r2SCAN+rVV10 gives the band of the O-H stretch of hydrogen-bonded OH bonded to three Zn (4 modes per cell) on hydroxylated wurtzite ZnO(10-10), with 3.0 terminal OH, 3.0 bridging OH and 3.0 H2O per nm² (1.3 nm² cell) (remark: not checked against measurements) an infrared intensity (per cell, field normal to the surface) of 450 km/mol.
GGA-PBEsol gives the band of the bend of NH bonded to Al and Si (the higher in wavenumber of 2 such; one mode per cell) at the reacting site after the step N-H* + SiMe3(NMe2) → N-SiMe3* + HNMe2 on AlN(10-10) with 1 ML NH$_2$ atop surface Al and 1 ML H atop surface N (one per site) (lateral cell size 0.9 nm²) (remark: not checked against measurements; the product may have lower forms) an infrared intensity (per cell, field normal to the surface) of 37 km/mol.
r2SCAN+rVV10 predicts that the band of the Ge-Si stretch of SiH3 bonded to Ge (one mode per cell) at the reacting site after the step SiH4(g) → SiH3* + H* (at the two atoms of one dimer (bare Ge and bare Ge)) on H/Si(001)-(2×1) (fully covered apart from the reacting sites) (lateral cell size 2.4 nm²) (remark: not checked against measurements; this method's intensities are noisy on Si and Ge, and weak ones by twofold or more; the product may have lower forms) has an infrared intensity (per cell, field normal to the surface) of 0.0 km/mol.
GGA-PBEsol predicts that the band of the O-H stretch of OH bonded to Si (one mode per cell) at the reacting site after the step O-H* + SiH3(NiPr2) → O-SiH3* + HNiPr2 on amorphous SiO$_2$ slab bearing 4.1 OH per square nanometer of surface (lateral cell size 1.5 nm²) (remark: not checked against measurements; one small patch, and a learned potential made the glass; the product may have lower forms) has an infrared intensity (per cell, field normal to the surface) of 11 km/mol.